compound	symmetry	system	theory	density [g/cm³]	cohesive energy [eV/atom]	states at Fermi level [per eV per atom]
BaHg2Tl	Pnma	no spin	r²SCAN	9.71	1.66	0.64